First-principles data

Q: What does r²SCAN give for an O vacancy with added N near the interface of SiO₂ on the polar faces of 4H-SiC (0.9 Å into a-SiO₂ from interface 1, SiO₂/4H-SiC(0001) (Si face)) (remark: one site in one model; the same calculation in HSE06 missed its lab check)?
A: The E(0/-1) − EV in terms of the 4H-SiC valence band edge is 0.70 eV.